Calculated properties

formula, case, theory, remark, ΔE‡ (from the adsorbed state) [eV], ETS − E(separated reactants) [eV], reverse activation energy [eV], effective energy barrier (largest climb from any state to any later state on the path) [eV]
low-cristobalite SiO2(101) with 4.9 single silanol groups per square nanometre, "reaction O-SiHMe(OEt)* + O3 → O-SiMe(OEt)(OOOH)* (oxidant's insertion; following O-H* + SiHMe(OEt)2 → O-SiHMe(OEt)* + EtOH; the grafted Si is bonded to one O of the surface), 1.63 nm² cell", ωB97M-V//r²SCAN+rVV10, not checked against measurements; one determinant describes ozone poorly, 0.69, 0.41, 4.52, 0.69